First-principles data

Q: What does r²SCAN give for LiNbIrIn (#216)?
A: The average electron effective mass is 0.34 mₑ.

Task: estimate the HSE12s result for ZnIn₂SnP₄ (#121).
Answer: average electron effective mass 0.10 mₑ

Task: estimate the GGA-PBEsol result for ordered Sn₀.₅Ge₀.₅Se₂ (#112).
Answer: average electron effective mass 0.11 mₑ

Task: estimate the r2SCAN+D3(BJ) result for AgInSiTe₄ (#82) (remark: doubtful).
Answer: average electron effective mass 0.51 mₑ

Q: What does GGA-PBEsol give for K₄InI₃Br₂ (#12) (remark: doubtful)?
A: The average electron effective mass is 0.39 mₑ.

Task: estimate the r2SCAN+D4 result for InGa2AlSb4 (Amm2) (remark: doubtful).
Answer: average electron effective mass 0.04 mₑ

Q: What does r²SCAN give for BaSrBr2I2 (Imma)?
A: The average electron effective mass is 0.49 mₑ.

Q: What does GGA-PBEsol give for ordered Cs₀.₇₅Rb₀.₂₅Br (#65)?
A: The average electron effective mass is 0.37 mₑ.

Task: estimate the HISS result for NaCuMgSnSe₄ (#82).
Answer: average electron effective mass 0.20 mₑ

Q: What does GGA-PBEsol give for ordered CdAs₀.₅P₁.₅ (#5)?
A: The average electron effective mass is 0.28 mₑ.

Q: What does SOGGA give for MgBe₃Se₄ (#215)?
A: The average electron effective mass is 0.40 mₑ.

Q: What does TASK give for CsMgAuSe₂ (#13)?
A: The average electron effective mass is 0.46 mₑ.